{"compound": "Cu2InBSe4", "space_group": "I-4", "method": "r2SCANh", "optical permittivity ε_opt": 8.14, "lowest optical phonon frequency at Γ [cm⁻¹]": 60, "highest optical phonon frequency for q → 0 including the nonanalytic term [cm⁻¹]": 551}
{"compound": "wurtzite MgS", "space_group": "P63mc", "method": "DFT (r2SCAN)", "optical permittivity ε_opt": 3.76, "lowest optical phonon frequency at Γ [cm⁻¹]": 92, "highest optical phonon frequency for q → 0 including the nonanalytic term [cm⁻¹]": 438, "measured": "MgS (rock-salt, Fm-3m): electronic permittivity 5.11"}
{"compound": "Nb2Sb24O41", "space_group": "P222", "method": "DFT (r2SCAN)", "optical permittivity ε_opt": 5.53, "frequency of the lowest-lying optical mode [cm⁻¹]": -142, "highest optical phonon frequency for q → 0 including the nonanalytic term [cm⁻¹]": 806}
{"compound": "K2SbO2(PO4)", "space_group": "Pnma", "method": "DFT (r2SCAN)", "optical permittivity ε_opt": 2.60, "lowest optical phonon frequency at Γ [cm⁻¹]": -5, "highest optical phonon frequency for q → 0 including the nonanalytic term [cm⁻¹]": 1225, "static birefringence": 0.678}
{"compound": "Ca2Mn(OH)6", "space_group": "P21/c", "method": "HSE06, on the structure from r2SCAN+U", "optical permittivity ε_opt": 2.83}
{"compound": "InNb3O9", "space_group": "P21", "method": "DFT (r2SCAN)", "optical permittivity ε_opt": 5.41, "lowest optical phonon frequency at Γ [cm⁻¹]": 57, "highest optical phonon frequency for q → 0 including the nonanalytic term [cm⁻¹]": 959, "average frequency ω_avg of the polar lattice vibrations [cm⁻¹]": 119}
{"compound": "La4Ga6O15", "space_group": "Ima2", "method": "DFT (r2SCAN)", "optical permittivity ε_opt": 3.85, "lowest optical phonon frequency at Γ [cm⁻¹]": 42, "highest optical phonon frequency for q → 0 including the nonanalytic term [cm⁻¹]": 761, "average frequency ω_avg of the polar lattice vibrations [cm⁻¹]": 76}
{"compound": "Ba2Hf7O16", "space_group": "R-3", "method": "hybrid DFT (HSE06)", "optical permittivity ε_opt": 4.11, "lowest optical phonon frequency at Γ [cm⁻¹]": 88, "highest optical phonon frequency for q → 0 including the nonanalytic term [cm⁻¹]": 778}